Computed values

1. one Fe atom on free-standing monolayer 1H-MoSe2 with a vacancy of one Mo and three of its Se neighbours (cut from the upper face), where it lands from above, in a periodic sheet of 77 atoms: r2SCAN+rVV10 E_HOMO vs. vacuum level on the side with the atom -5.20 eV, absolute LUMO level on the vacuum scale, atom side -4.65 eV
2. one Ca atom on a free-standing trigonal-prismatic (1H) WSe2 monolayer missing one Se atom from its upper face, at its adsorption site for approach from above, sheet supercell of 80 atoms: r2SCAN+rVV10 E_HOMO vs. vacuum level on the side with the atom -4.33 eV, absolute LUMO level on the vacuum scale, atom side -3.54 eV
3. individual Sr atom on a free-standing 1H-MoSe2 membrane with a defect cut from its upper face by removing one Mo and three Se atoms bonded to it, at its adsorption site for approach from above, sheet supercell of 77 atoms: r2SCAN+rVV10 E_HOMO vs. vacuum level on the side with the atom -4.39 eV, absolute LUMO level on the vacuum scale, atom side -4.01 eV
4. lone Hf atom on a free-standing 1H-MoS2 sheet, one layer thick, with Re substituting for one Mo, adsorption geometry, 81-atom sheet under periodic boundary conditions: HSE06+rVV10 on r2SCAN+rVV10 geometries E_HOMO vs. vacuum level on the side with the atom -4.69 eV, absolute LUMO level on the vacuum scale, atom side -4.00 eV
5. single Cs atom on freestanding monolayer 1H-MoTe2 with an O_Te substitutional defect in the upper face, at its adsorption site for approach from above, sheet supercell of 63 atoms: HSE06+rVV10 on r2SCAN+rVV10 geometries E_HOMO vs. vacuum level on the side with the atom -4.15 eV, absolute LUMO level on the vacuum scale, atom side -3.23 eV